{"formula": "substrate-free TiO2 film (tetragonal rutile, P42/mnm) with (110) orientation and 4 layers of cations", "case": "p(2×1), both faces with 1 O replaced by 2 Cl apiece, per 38 Å² cell", "xc": "one-shot HSE06 on r2SCAN+rVV10 orbitals and geometries", "remark": "not checked against measurements; these methods wrongly put other TiO2 phases below rutile", "ΔE vs. bulk rutile (P42/mnm) and free HCl, H2O, 0 K [meV per cation]": 73.1}